prereaction complex for gas-phase formation of Ir(NH2)2F4 and HF from Ir(NH2)F5 and NH3 by protonolysis, spin-3/2 state | r2SCAN-D4//ωB97X-D3(BJ) (remark: not checked against measurements; strong spin-orbit coupling is left out) | enthalpy change from the free reactants at 298 K -18.0 kJ mol⁻¹
prereaction complex for gas-phase formation of Ga(CH3O)3 and HF from Ga(CH3O)2F and CH3OH by protonolysis, calculated as a singlet | r2SCAN-D4//ωB97X-D3(BJ) (remark: not checked against measurements) | enthalpy change from the free reactants at 298 K -89.7 kJ mol⁻¹
entrance-channel complex of the gas-phase Al(C2H5)3 + F → Al(CH3CH)(C2H5)2 + HF abstraction, spin-1/2 state | PBE0-D3(BJ)//ωB97X-D3(BJ) (remark: not checked against measurements) | enthalpy change from the free reactants at 298 K -386.7 kJ mol⁻¹
prereaction complex for gas-phase formation of WO(OH)3Cl and HCl from WO(OH)2Cl2 and H2O by protonolysis, calculated as a singlet | PW6B95-D3(BJ)//ωB97X-D3(BJ) (remark: not checked against measurements) | enthalpy change from the free reactants at 298 K -48.1 kJ mol⁻¹
post-reaction adduct of the vapor-phase protonolysis RhF6 + (CH3)3CNH2 → Rh((CH3)3CNH)F5 + HF, spin-3/2 state | r2SCAN-D4//ωB97X-D3(BJ) (remark: not checked against measurements) | enthalpy change from the free reactants at 298 K -191.6 kJ mol⁻¹
intermediate formed when PtF6 undergoes gas-phase ligand exchange with SiH2I2 to yield PtF5I and SiH2FI, triplet, whose only reacting bonds are the old Pt-F and the new Si-F | r2SCAN-D4//ωB97X-D3(BJ) (remark: not checked against measurements; strong spin-orbit coupling is left out) | enthalpy change from the free reactants at 298 K -202.1 kJ mol⁻¹
reactant complex of the gas-phase protolysis Co(tmeda)Cl2 + (CH3)3CNH2 → Co((CH3)3CNH)(tmeda)Cl + HCl, quartet; tmeda: tetramethylethylenediamine | r2SCAN-D4//ωB97X-D3(BJ) (remark: not checked against measurements) | enthalpy change from the free reactants at 298 K -46.7 kJ mol⁻¹
reactant complex of the protolysis reaction RuOF4 + (CH3)3CNH2 → RuO((CH3)3CNH)F3 + HF in the gas phase, calculated as a singlet | PW6B95-D3(BJ)//ωB97X-D3(BJ) (remark: not checked against measurements) | enthalpy change from the free reactants at 298 K -115.0 kJ mol⁻¹
the reactant complex of the gas-phase protolysis WO(OH)F3 + H2O → WO(OH)2F2 + HF, singlet | PBE0-D3(BJ)//ωB97X-D3(BJ) (remark: not checked against measurements) | enthalpy change from the free reactants at 298 K -69.3 kJ mol⁻¹
reactant complex of the gas-phase protolysis Rh(hfac)(CO)2 + HN(CH3)2 → Rh(N(CH3)2)(CO)2 + Hhfac, singlet; Hhfac: hexafluoroacetylacetone (enol), hfac: hexafluoroacetylacetonate | PBE0-D3(BJ)//ωB97X-D3(BJ) (remark: not checked against measurements) | enthalpy change from the free reactants at 298 K -39.7 kJ mol⁻¹
reactant complex of the gas-phase oxidative addition WCp2 + HF → WHCp2F, S = 1 | PW6B95-D3(BJ)//ωB97X-D3(BJ) (remark: not checked against measurements; strong spin-orbit coupling is left out) | enthalpy change from the free reactants at 298 K -30.7 kJ mol⁻¹